DFT results

Q: What does r²SCAN+rVV10//rev-vdW-DF2 give for the elementary step Al(CH3)2Cl2* → Al(CH3)Cl2* + CH3* on Al-terminated γ-phase TiAl(110) (remark: the same calculation in rev-vdW-DF2 missed its lab check; no saddle was found on the path; the slab's lower magnetic state isn't used)?
A: The barrier along the proposed path, relative to the adsorbed reactant is 0.34 eV.

Task: estimate the r²SCAN+rVV10//rev-vdW-DF2 result for the elementary step CHOH* + * → COH* + H* on Rh(211) (remark: the same calculation in rev-vdW-DF2 missed its lab check; no saddle, as the path falls straight to the products; the slab's lower magnetic state isn't used).
Answer: barrier along the proposed path, relative to the adsorbed reactant 0.38 eV